GGA-PBEsol gives a substitutional zirconium impurity at the aluminum site (site 2 of 3) in orthorhombic FeAl<sub>6</sub> (Cmcm) (site fraction 1/24) a density of states within about 0.4 eV of the Fermi energy of 0.369 states/eV per atom.

SevenNet-0 (machine-learned potential) gives a substitutional sulfur impurity at the fluorine site in cubic perovskite CsSrF<sub>3</sub> (site fraction 1/21) a substitutional energy of 5.1 eV.